Simulation summary

[PBEsol on HSE06 geometries] 4H-SiC, nearest-neighbor P(Si)–Be(Si) pair, 4H polytype, charge 0, spin 1/2, on the hexagonal site of Si and the quasi-cubic site of Si, about C1 symmetry, nucleus: Si with 4 C at 1.86 to 1.90 Å, 1.86 Å from the atom with the most spin, the 2nd highest in isotropic coupling's size of 3 such (remark: the isotropic part lacks core polarization): isotropic part of the ²⁹Si hyperfine tensor = 16.5 MHz, anisotropic ²⁹Si hyperfine constant b (A∥ = a + 2b) = 0.32 MHz
[DD-PBE0 on HSE06 geometries] diamond cubic Si in #227, nearest-neighbor Cr(i)–Zn(Si) pair, charge +1, spin 3/2, about C3v symmetry, nucleus: Si with 3 Si at 2.36 Å, 1 Zn at 2.55 Å and 1 Cr at 2.61 Å, 2.61 Å from the atom with the most spin, mean of 3 alike (remark: may be spin-contaminated; the isotropic part lacks core polarization): isotropic part of the ²⁹Si hyperfine tensor = 19.9 MHz, anisotropic ²⁹Si hyperfine constant b (A∥ = a + 2b) = 4.59 MHz